According to HSE06 on r²SCAN geometries, an O atom (bonded to 3 In and 1 Ga; 3.35 Å from the defect) at an O vacancy (charge 0; the missing O was bonded to 3 In; nearest metals In at 1.6 Å, In at 1.9 Å, In at 2.3 Å, In at 3.3 Å and In at 3.5 Å) in non-crystalline In-Ga oxide of metal composition In:Ga = 2:1 (remark: such values missed their lab check; a learned potential made the glass) has a nuclear quadrupole coupling constant C_Q of ¹⁷O of -4.15 MHz.
According to transition-state theory on r²SCAN+rVV10, one F atom on free-standing graphene with a divacancy whose 4 rim atoms each carry one H (remark: not checked against measurements; the highest hop lies on one face, not in the crossing; rough, by a factor of ten or more; no tunnelling) has a log10 of the rate constant in s⁻¹ for crossing the barrier through the sheet from the landing site at 25 °C of -18.8, a log10 of the prefactor for crossing the barrier through the sheet in s⁻¹, from where it lands, 25 °C of 13.5, a log10 of the rate constant in s⁻¹ for crossing the barrier through the sheet from the landing site at 400 °C of -0.9 and a log10 of the prefactor for crossing the barrier through the sheet in s⁻¹, from where it lands, 400 °C of 13.4.